Y3ScO6 (21-34) (R-3) was studied in r²SCAN, where its IP equals 4.80 eV.

Si2Se (Cmcm) was studied in r2SCAN+rVV10, where its volume equals 22.8 Å^3/atom.